Ni4 Sc1 Zn1 (space group #216) | r2SCAN | mean Bader basin volume (Sc) 10.1 Å³ | mean Bader basin volume (Ni) 12.8 Å³ | mean Bader basin volume (Zn) 13.4 Å³
CsAuCl2 (space group P63/mmc) | r2SCAN+rVV10 | mean Bader basin volume (Cs) 38.8 Å³ | mean Bader basin volume (Au) 36.5 Å³ | mean Bader basin volume (Cl) 33.7 Å³
Fe1 Na1 O2 (space group #92) | r2SCAN+U | mean Bader basin volume (Na) 9.0 Å³ | mean Bader basin volume (Fe) 10.1 Å³ | mean Bader basin volume (O) 18.3 Å³
Ga2 Pd1 Pt1 Zr2 (space group #187) | r2SCAN | mean Bader basin volume (Zr) 14.1 Å³ | mean Bader basin volume (Pd) 20.7 Å³ | mean Bader basin volume (Pt) 23.4 Å³ | mean Bader basin volume (Ga) 15.3 Å³